At the HSE06 level, substitutional Ga on the Hf site in hafnon (HfSiO4) shows a nearest-neighbor Ga-O distance (charge state -3) of 2.29 Å and an off-centre displacement of the Ga atom at charge -3 of 0.00 Å.